First-principles data

ideal beta-cristobalite silica was studied in DFT (PBE) (remark: doubtful), where its harmonic mean of the directional hole effective masses equals 1.540 m₀. Within PET-OMAD-S (machine-learned potential), Ba3BPO7 (P63mc) (+0.75% uniaxial strain along [0001]) is found to have an atomic volume of 16 Å3/atom. Within DFT (PBEsol), Ta$_3$Nb$_3$C$_2$N$_4$ (Cm) is found to have a shortest Nb–X distance (X in the first shell) of 2.170 Å and a first-shell Nb bond distance (max.) of 2.233 Å. Within Stillinger-Weber (force field), Cd$_4$Zn$_4$STe$_7$ (Cm) (remark: without LO-TO splitting) is found to have an ω$_{max}$(Γ) of 391 cm-1. CuTaCo2 (P4/mmm) was studied in WC (remark: doubtful: it includes the strain energy of another functional's geometry), where its ΔH$_f$ equals -0.1 eV atom⁻¹. Li$_4$Mn$_3$O$_6$F (C2/m) was studied in PBE+U, where its atomic volume equals 9 Å3/atom. A 2D slab of Ge2SbAlS5 (ε_biax = -0.8% in plane) was studied in DFT (PBEsol), where its strain energy equals 1.280 meV atom⁻¹ and its mean normal membrane stress (tension positive) equals -1.681 N/m. HfZrCrN$_3$ (P3m1) was studied in MACE-MPA-0 (machine-learned potential), where its bulk modulus K equals 231 GPa. Within r2SCANh, Y$_2$Al$_3$B$_3$N$_8$ (Pm) (cell parameters taken from In$_2$Al$_3$B$_3$N$_8$) is found to have a calculated minimum direct band gap of 2.438 eV. YScFe2O6 (P-3m1) was studied in MACE-MPA-0 (machine-learned potential) (remark: without LO-TO splitting), where its ω$_{max}$(Γ) equals 623 cm-1. Within DFT (PBE), 8H-zinc sulphide (P6$_3$mc) (+4.5% [0001] uniaxial strain) is found to have a static relative permittivity of 10. Measurements on unstrained ZnS (sphalerite, F-43m) find a static permittivity of 8.3 (mineral). Within DFT (PBEsol), RuPtPdNi (Pmmm) (cell parameters taken from FePtPdNi) is found to have a mean nearest-neighbor separation of 2.627 Å and a mean bond length between the Ru site and its 12 nearest neighbours of 2.648 Å. An isolated sheet of bismuth telluroiodide (in-plane ε$_{xx}$ = ε$_{yy}$ = -0.75%) was studied in r2SCAN meta-GGA, where its calculated minimum direct band gap equals 2.205 eV. YTiFe$_4$ (F$\bar{4}$3m) was studied in DFT (PBEsol) (remark: doubtful), where its mass density equals 7.174 g/cc, its mean nearest-neighbor separation equals 2.583 Å, its a equals 6.934 Å and its mean bond length between the Ti site and its 16 nearest neighbours equals 2.906 Å. Within optB88-vdW, La$_2$IrAuSi$_2$ (Imm2) is found to have a D(E) averaged from about 0.2 eV below to about 0.2 eV above E$_F$ of 0.651 states/eV per atom. Within DFT (PBEsol), InGaAsSb (R3m) (-2% [0001] uniaxial strain) is found to have an a of 4.332 Å, a cell length c of 20.92 Å, a mass density of 5.585 g/cc, a mean nearest-neighbor separation of 2.599 Å, a shortest In–X distance (X in the first shell) of 2.608 Å and a first-shell In bond distance (max.) of 2.732 Å. Within PET-OMat-S (machine-learned potential), Co$_4$GeSi$_3$ (Pm) is found to have a Voigt–Reuss–Hill shear modulus of 85.14 GPa and a modulus of elasticity (Hill average) of 219.9 GPa. cubic zinc selenide (ε$_{biax}$ = +1% in the (001) plane, all other strains zero) was studied in DFT (PBEsol) (remark: doubtful), where its one-third of the trace of the high-frequency dielectric tensor equals 7.556 and its n$_{avg}$ (long-wavelength limit, mean over directions) equals 2.749. When unstrained ZnSe (F-43m) is measured, the electronic permittivity is 5.7 and the refractive index is 2.4 (mean value). Within DFT (PBE), Ba$_3$ZrTi$_2$O$_9$ (Pmm2) (P = 4 GPa) is found to have an atomic volume of 14 Å3/atom. Within PBE0@PBE, WZ aluminum arsenide (cell parameters taken from GaAs) is found to have a calculated energy gap of 3.0 eV. In experiments on unstrained AlAs (F-43m), the band gap is 2.17 eV (indirect, approximate). Within PET-OMat-S (machine-learned potential), Cu$_5$Zn$_8$ (I$\bar{4}$3m) (-0.5% (001) biaxial strain) is found to have a strain energy of 0.375 meV atom⁻¹ and an average in-plane stress (tensile positive) of -0.887 GPa. Within Stillinger-Weber (force field), zinc-blende cadmium sulphide (+3% (111) biaxial strain) is found to have a strain energy of 18.34 meV atom⁻¹ and an average in-plane stress (tensile positive) of 3.786 GPa. Within WC, PtNi (R$\bar{3}$m) is found to have a calculated energy gap of 0.0 eV. In experiments on Pt0.5Ni0.5 (alloy, disordered fcc, Fm-3m), the band gap is 0 eV (a metal, no gap). W$_3$Pt (Pm$\bar{3}$m) was studied in DFT (PBEsol), where its atomic volume equals 15 Å3/atom.